Crystal & Space group & System & measured & Method & Remark & Result \\
\hline
tetragonal TiAg2Li2S4 & I-42m, no. 121 & - & - & HSE & - & computed widest gap near the Fermi level 2.488 eV; computed gap between filled and empty levels 2.488 eV \\
K2NaInAs2 & C2/c & neutral K-on-In antisite, 24-atom cell & - & MS1 & doubtful: the moment doesn't fit the electron count, so bands are partly filled on this k-mesh & computed widest gap near the Fermi level 0.846 eV; computed gap between filled and empty levels 0.000 eV \\
trigonal PtHfS2Se2 & P3m1, no. 156 & - & - & HSE06+D3(BJ) & - & computed widest gap near the Fermi level 0.964 eV; computed gap between filled and empty levels 0.964 eV \\
BeAg2I4 & I-42m & Br substituting for I, 5% Br & - & HSE & - & computed widest gap near the Fermi level 3.577 eV; computed gap between filled and empty levels 3.577 eV \\
TaVO5 & Pnma & Br substituting for O (site 1 of 4), 1 in 20 & - & HSE & doubtful & computed widest gap near the Fermi level 1.569 eV \\
tetragonal scheelite BiVO4 & I41/a & Zr substituting for Bi, 1 in 4 & - & r²SCAN & - & computed widest gap near the Fermi level 1.677 eV; computed gap between filled and empty levels 0.240 eV \\
monoclinic PbGe2F6 & C2/m, no. 12 & - & - & HSE & - & computed widest gap near the Fermi level 4.314 eV; computed gap between filled and empty levels 4.314 eV \\
orthorhombic Cd2MgSe3 & Imm2, no. 44 & neutral vacant selenium site (Va_Se) (next to 2 Cd and 2 Mg), 30-atom cell & - & DD-PBE0 & - & computed widest gap near the Fermi level 2.504 eV; computed gap between filled and empty levels 2.504 eV \\
B-Ta2O5 & - & gold substitutional on tantalum (Au_Ta), 1 in 12 & undoped Ta2O5 (phase not stated): band gap = 4.0 eV & HSE & - & computed widest gap near the Fermi level 2.646 eV; computed gap between filled and empty levels 2.646 eV \\
tetragonal NbGaBa2O6 & P4/mmm, no. 123 & - & - & DSH & - & computed widest gap near the Fermi level 2.907 eV; computed gap between filled and empty levels 2.907 eV \\
Ga7P6As & Cm & neutral As-on-P antisite (site 6 of 6), 28-atom cell & - & DFT-LDA & - & computed widest gap near the Fermi level 1.309 eV; computed gap between filled and empty levels 1.309 eV \\
trigonal Al3Ga2Sc3N8 & P3m1, no. 156 & zinc substitutional on gallium (Zn_Ga) (site 2 of 2), 1 in 6 & - & HSE & doubtful: the run may have ended in a false, metastable or unconverged electronic or spin state & computed widest gap near the Fermi level 3.187 eV; computed gap between filled and empty levels 0.000 eV; largest spin moment on one atom 0.249 μB \\